Computed values

Crystal	Symmetry	System	Method	Result
TiAg5	P4/mmm	on the lattice of ZrAg5	DFT-r2SCAN	ρ0λ averaged over transport directions 13.29 10⁻¹⁶ Ω m²; (ρλ)_ab 12.41 10⁻¹⁶ Ω m²; c-axis resistivity–mean free path product 15.46 10⁻¹⁶ Ω m²
Pt2PdGa	#123	-	DFT-PBEsol	ρ0λ averaged over transport directions 8.372 10⁻¹⁶ Ω m²; (ρλ)_ab 7.495 10⁻¹⁶ Ω m²; c-axis resistivity–mean free path product 10.93 10⁻¹⁶ Ω m²; Hill-averaged Poisson ratio 0.373; isotropic aggregate VP 4.358 km s⁻¹; polycrystalline transverse sound velocity 1.958 km s⁻¹
ZrPt2Cu	#139	-	DFT-PBEsol	ρ0λ averaged over transport directions 13.06 10⁻¹⁶ Ω m²; (ρλ)_ab 15.93 10⁻¹⁶ Ω m²; c-axis resistivity–mean free path product 9.611 10⁻¹⁶ Ω m²; Hill-averaged Poisson ratio 0.331; isotropic aggregate VP 4.691 km s⁻¹; polycrystalline transverse sound velocity 2.358 km s⁻¹
WPt2Ni	I4/mmm	on the lattice of TaPt2Ni	DFT-r2SCAN	ρ0λ averaged over transport directions 12.09 10⁻¹⁶ Ω m²; (ρλ)_ab 10.25 10⁻¹⁶ Ω m²; c-axis resistivity–mean free path product 18.85 10⁻¹⁶ Ω m²
Sc2Zn	#139	-	DFT-PBEsol	ρ0λ averaged over transport directions 16.91 10⁻¹⁶ Ω m²; (ρλ)_ab 18.67 10⁻¹⁶ Ω m²; c-axis resistivity–mean free path product 14.23 10⁻¹⁶ Ω m²; Hill-averaged Poisson ratio 0.251; isotropic aggregate VP 5.415 km s⁻¹; polycrystalline transverse sound velocity 3.124 km s⁻¹
ScPtGa	#187	-	DFT-PBEsol	ρ0λ averaged over transport directions 11.68 10⁻¹⁶ Ω m²; (ρλ)_ab 18.08 10⁻¹⁶ Ω m²; c-axis resistivity–mean free path product 6.839 10⁻¹⁶ Ω m²; Hill-averaged Poisson ratio 0.327; isotropic aggregate VP 4.358 km s⁻¹; polycrystalline transverse sound velocity 2.209 km s⁻¹
HfZn2Ge	#123	-	DFT-PBEsol	ρ0λ averaged over transport directions 10.03 10⁻¹⁶ Ω m²; (ρλ)_ab 9.641 10⁻¹⁶ Ω m²; c-axis resistivity–mean free path product 10.92 10⁻¹⁶ Ω m²; Hill-averaged Poisson ratio 0.280; isotropic aggregate VP 4.423 km s⁻¹; polycrystalline transverse sound velocity 2.446 km s⁻¹
ZrRuSi2	R-3m	-	DFT-PBEsol	ρ0λ averaged over transport directions 14.71 10⁻¹⁶ Ω m²; (ρλ)_ab 13.21 10⁻¹⁶ Ω m²; c-axis resistivity–mean free path product 19.02 10⁻¹⁶ Ω m²; Hill-averaged Poisson ratio 0.309; isotropic aggregate VP 6.481 km s⁻¹; polycrystalline transverse sound velocity 3.406 km s⁻¹
La2C	#123	-	DFT-PBEsol	ρ0λ averaged over transport directions 13.66 10⁻¹⁶ Ω m²; (ρλ)_ab 13.60 10⁻¹⁶ Ω m²; c-axis resistivity–mean free path product 13.80 10⁻¹⁶ Ω m²; Hill-averaged Poisson ratio 0.281; isotropic aggregate VP 4.101 km s⁻¹; polycrystalline transverse sound velocity 2.262 km s⁻¹
LaNiCu2	#166	-	DFT-PBEsol	ρ0λ averaged over transport directions 10.51 10⁻¹⁶ Ω m²; (ρλ)_ab 8.935 10⁻¹⁶ Ω m²; c-axis resistivity–mean free path product 16.23 10⁻¹⁶ Ω m²; Hill-averaged Poisson ratio 0.395; isotropic aggregate VP 3.977 km s⁻¹; polycrystalline transverse sound velocity 1.660 km s⁻¹
NbWMo2	#123	-	DFT-PBEsol	ρ0λ averaged over transport directions 7.403 10⁻¹⁶ Ω m²; (ρλ)_ab 7.360 10⁻¹⁶ Ω m²; c-axis resistivity–mean free path product 7.491 10⁻¹⁶ Ω m²; Hill-averaged Poisson ratio 0.306; isotropic aggregate VP 5.901 km s⁻¹; polycrystalline transverse sound velocity 3.121 km s⁻¹
trinickel silicide	#139	lattice parameters set to Ni3Ge values	DFT-r2SCAN	ρ0λ averaged over transport directions 8.794 10⁻¹⁶ Ω m²; (ρλ)_ab 12.87 10⁻¹⁶ Ω m²; c-axis resistivity–mean free path product 5.385 10⁻¹⁶ Ω m²